When an O vacancy with added 2 F near the interface of amorphous SiO₂ on amorphous InGaZnO₄ (model 2) (0.5 Å into the amorphous InGaZnO4 from interface 1) is calculated with HISS (remark: one site in one model; includes a wider rearrangement of the stack; a lower structure may be missing; not checked against measurements), the energy change on passivation, atoms exchanged with F₂ molecules, Fermi level at midgap of amorphous InGaZnO₄ (negative if exothermic) is -6.23 eV and the passivation energy, 2 HF in and H₂ out, exothermic < 0, Fermi level at amorphous InGaZnO₄ mid-gap is -0.15 eV.